Calculated properties

With r2SCAN shifted to the HSE06 gap, we obtain for lanthanum oxyselenide (La2O2Se) (P-3m1, #164) a refractive index at 589 nm (across c) of 2.29 and a refractive index at 589 nm (along c) of 2.34.